Calculated properties

Within SG4, trigonal NiRu2 intermetallic in P-3m1 is found to have a DOS within ~0.2 eV of EF of 1.397 states/eV per atom, an average vF of 3.619 10⁵ m/s, a Voigt–Reuss–Hill shear modulus of 145.4 GPa, a Young's modulus (Voigt–Reuss–Hill average) of 373.8 GPa, a c11 of 531.0 GPa and a c12 of 222.1 GPa.

Within r²SCAN, orthorhombic BaCaZnBi2 intermetallic in Cmc21 (+1.5% biaxial strain in the (001) plane) (remark: without LO-TO splitting) is found to have a highest phonon wavenumber at q = 0 (without LO–TO splitting) of 214 cm^-1.

monoclinic In3Ga3P5Bi in Cm was studied in r²SCAN, where its formation energy from the elements equals -0.30 eV/atom.

Within PBEsol, Y4S4TeSe in C2/m is found to have an atomic volume of 27.9 Å3/atom.